Computed values

Compound; Symmetry; Case; Method; Remark; Result
Sr6GeO8; Fm-3m; -; MACE-MPA-0 (machine-learned potential); -; energy of formation -2.65 eV per atom
monoclinic SrVO₃; P2₁/m; -; HLE17; -; largest spin moment on one atom 1.072 μB
chalcopyrite cadmium silicon arsenide; -; Si-site Fe (Fe_{Si}), 10% Fe; N12; -; "net spin moment of the cell 2 μB; largest spin moment on one atom 1.961 μB"
tetragonal Ga₂AlNP₂; I4̄m2; -; DFT (PBEsol); -; bulk modulus 105 GPa
monoclinic Sc₂Ge₂Se₅; Cm; neutral H interstitial defect (Hᵢ), 36-atom cell; mBEEF; -; "calculated widest gap near the Fermi level 1.029 eV; calculated gap between filled and empty levels 0.000 eV"
Na2PbCdCl6; R3; neutral Cl vacancy (site 1 of 2), 30-atom cell; r2SCAN+rVV10; -; "net spin moment of the cell 1 μB; largest spin moment on one atom 0.273 μB"
rhombohedral Ag₄Cu₃Al; R3m; (112̄0) facet, 5.6 Å film; DFT (LDA); doubtful: the k-mesh, or the interpolation on it, may be too coarse; density of states within about 0.2 eV of the Fermi level 0.297 states/eV per atom
tetragonal Co₂Pt₃Ni; P4/mmm; -; vdW-DF-cx; -; "density of states within about 0.4 eV of the Fermi level 1.280 states/eV per atom; spin polarisation near the Fermi level -41.30 %; largest spin moment on one atom 1.871 μB"
tetragonal BaPbCu₄O₄; I4̄m2; -; DFT (r2SCAN); -; mean electron mass 0.81 electron masses
EuPtGe; P213; (001) surface, 9.7 Å film; DFT (PBEsol); doubtful: the cells may differ in a second way, such as a distortion that only some of them made, so their differences needn't come from the stated change; "mean distance to the nearest neighbour 2.578 Å; distance between the film's outermost nuclei 9.194 Å"
Sc2In2GaN5; C2/m; -; DFT (PBEsol); -; volume 11.4 Å³ per atom
monoclinic Sc₅S₂; C2/c; (001) facet, 12.4 Å film; hybrid DFT (HSE06); -; work function 3.36 eV
monoclinic K₃Ba₆Bi₂SbO₃; C2/m; -; DFT (PBEsol); -; calculated band gap 0.15 eV
rhombohedral ScIn₂CrS₆; R3; neutral Sc on the In site (Sc_{In}) (site 1 of 2), 40-atom cell; r2SCAN+rVV10; -; "calculated widest gap near the Fermi level 1.701 eV; calculated gap between filled and empty levels 1.701 eV"
trigonal InSiTe₃; P3̄1m; Te-site Li (Li_{Te}), 1 in 18; vdW-DF; -; "calculated widest gap near the Fermi level 0.229 eV; calculated gap between filled and empty levels 0.000 eV"
GaAlAsSb; P1; neutral As-on-Al antisite (site 1 of 3), 36-atom cell, from the pure elements; r2SCAN+SOC; doubtful: it includes the strain energy of another functional's geometry; defect formation energy 2.24 eV
MoAlSb; -; (100)-cut slab, about 9 Å thick, with Ga for the outermost Al; DFT (r2SCAN); -; work function 4.51 eV
monoclinic Al₆PAs₅; Cm; (010) facet, 6.0 Å film; PET-OMAD-S (machine-learned potential); -; surface energy 0.83 J/m²
rocksalt lead selenide; -; Pb-site Zr (Zr_{Pb}), 1 in 16; DFT (PBEsol); doubtful; substitution energy -0.85 eV
orthorhombic ordered Ta₀.₃₇₅Nb₀.₆₂₅P; Amm2; Nb-site Ti (Ti_{Nb}) (site 3 of 4), 1 in 10; vdW-DF; doubtful: it includes the strain energy of another functional's geometry; substitution energy -0.19 eV
Pd8Te; -; (110) film, about 12 Å thick, with Pt for the outermost Pd; HISS; doubtful: this k-mesh is coarse for a metal; work function 5.73 eV
tetragonal VCo₃Si₅; I4̄m2; -; DFT (r2SCAN); -; "lattice constant a 3.762 Å; lattice constant c 16.22 Å"
monoclinic InGa₅N₆; C2; (100) facet, 4.9 Å film; hybrid DFT (HSE06); -; surface energy 1.89 J/m²
monoclinic Ti₂HgCl₄; C2/m; -; r2SCAN+rVV10; doubtful: it includes the strain energy of another functional's geometry; energy of formation -1.51 eV per atom